Calculated properties

bare (0001)-oriented ruthenium surface, Cl atom (bonded to 3 Ru of the surface; one of 2 alike) of reacted GaCl3 (split into ClGa (on Ru) and 2 × Cl (on Ru)), coverage 0.99 per nm²; r2SCAN ΔSCF on r2SCAN+rVV10 geometries (remark: its lab check passed, but had no case like this; other products may be lower); EB(Cl 2p3/2) (EF = 0, calibrated to one experimental line) 198.82 eV
(101) surface of α-cristobalite SiO2 with a single-silanol density of 4.9 nm⁻², Cl atom (in AlCl; bonded to Al) of reacted AlCl (turned into AlClHO (with OH from the slab, on O and Si)), coverage 0.61 per nm²; r2SCAN ΔSCF on r2SCAN+rVV10 geometries (remark: its lab check passed, but had no case like this; other products may be lower); BE(Cl 2p3/2) relative to E_vac of the surface prior to adsorption (single-line experimental calibration) 204.67 eV
(001) facet of monoclinic-phase HfO2, fluorinated to 7.6 bridging F per nm², Cl atom (bonded to Hf of the surface) of reacted SiMe3Cl (split into C3H9Si (on O) and Cl (on Hf)), coverage 0.95 per nm²; HSE06 ΔSCF on r2SCAN+rVV10 geometries (remark: its lab check passed, but had no case like this; one of several forms of this termination; the surface is metastable, as it has a lower form; other products may be lower); BE(Cl 2p3/2) relative to E_vac of the surface prior to adsorption (single-line experimental calibration) 203.64 eV
clean amorphous Al2O3, Cl atom (in Cl3Hf; bonded to Hf, and to Al of the surface) of reacted HfCl4 (split into Cl3Hf (on Al and O) and Cl (on Al)), coverage 0.90 per nm²; HSE06 ΔSCF on r2SCAN+rVV10 geometries (remark: its lab check passed, but had no case like this; one small patch, and a learned potential made the glass; other products may be lower); BE(Cl 2p3/2) relative to E_vac of the surface prior to adsorption (single-line experimental calibration) 206.19 eV
Mo(110)-(2×1)-O (θ = 1/2, 3-fold hollow sites), Cl atom (in Cl4Ta; bonded to Ta, and to 2 Mo of the surface) of reacted TaCl5 (split into Cl4Ta (on Mo and O) and Cl (on Mo)), coverage 0.89 per nm²; r2SCAN ΔSCF on r2SCAN+rVV10 geometries (remark: its lab check passed, but had no case like this; other products may be lower); EB(Cl 2p3/2) (EF = 0, calibrated to one experimental line) 198.95 eV
(111) surface of iridium with 25% of its fcc hollows occupied by oxygen in a 2×2 superstructure, Cl atom (bonded to Si; one of 5 alike) of intact adsorbed Si2Cl6, coverage 0.98 per nm²; RPBE ΔSCF on r2SCAN+rVV10 geometries (remark: its lab check passed, but had no case like this; at best metastable, as a reacted form is lower; a charge-transfer final state, so the main line may lie higher); EB(Cl 2p3/2) (EF = 0, calibrated to one experimental line) 199.85 eV